With MACE-MPA-0 (machine-learned potential), we obtain for CsCl-type CdSm (remark: without LO-TO splitting) a highest optical phonon frequency at Γ of 100 cm⁻¹.
Calculations on tetragonal Cd₅Se₄Te (No. 119) with Stillinger-Weber (force field) (remark: without LO-TO splitting) yield a highest optical phonon frequency at Γ of 256 cm⁻¹.